Simulation summary

K4ZnAs2 [R-3m] by PET-OMAD-S+D3(BJ) (machine-learned potential) → formation energy -0.41 eV per atom
Ti2NbCN2 [Imm2] by MACE-MPA-0 (machine-learned potential) → formation energy -1.30 eV per atom
Si2GeSn [P3m1], (11-20) slab, hydrogen-terminated film, 4.1 Å thick by GGA-PBEsol → surface energy relative to the bulk and H2 molecules 0.236 J/m²
BN, O substituting for N in a sheet, 1 in 16 by GGA-PBEsol → lattice constant a 2.506 Å, height between the outermost atoms 0.000 Å, mean distance from the doped site to its 3 nearest neighbours 1.491 Å, change in area per atom 0.085 %
HfZrN2 [Pm], oxygen on the nitrogen site (site 1 of 6), 1 of 12 replaced by GGA-PBEsol → density of states within about 0.4 eV of the Fermi level 0.313 states/eV per atom
Fe5Co2Ni3 [P2/m], (110) surface, 4.3 Å film by GGA-PBEsol → mean distance to the nearest neighbour 2.385 Å, distance between the film's outermost nuclei 2.997 Å, shortest distance between two atoms 2.352 Å
Cd2SO [P4/mmm] by r²SCAN → volume 16.8 Å³ per atom
SnSi2CGe2 [P3m1], N substituting for C, 1 in 4 by BLYP+D3(BJ) → theoretical gap between filled and empty levels 0.000 eV
NiB [Cmcm], (001) slab, 8.9 Å slab by GGA-PBEsol → work function 5.26 eV
BP [P-6m2], neutral phosphorus monovacancy (site 1 of 2), 36-atom simulation cell by rev-vdW-DF2 → net spin moment of the cell 0.931 μB, largest spin moment on one atom 0.119 μB
ZnCd3TeSe2S [Cm] by rSCAN (remark: doubtful: it includes the strain energy of another functional's geometry) → energy of mixing from Zn4TeSe2S and Cd4TeSe2S in the P-42m structure 8.433 meV/atom
rorisite (CaFCl) [P4/nmm] by PET-MAD-S 1.6 (machine-learned potential) → elastic constant C44 33.77 GPa, Poisson's ratio (Hill average) 0.282, longitudinal speed of sound in a polycrystal 5.294 km/s, transverse speed of sound in a polycrystal 2.916 km/s, elastic Debye temperature 375.0 K
Sc2GeSiO7 [Cm] by r²SCAN → formation energy -3.10 eV per atom
LiCoF4 [P21/c], (010) surface, 4.8 Å film by WC (remark: not the ground state) → electron affinity 7.35 eV
γ-CuI [F-43m], neutral copper monovacancy, 32-atom host supercell, I-rich regime by LDA → formation energy -1.31 eV
SnHf2SiO8 [Imm2] by GGA-PBE → volume 11.6 Å³ per atom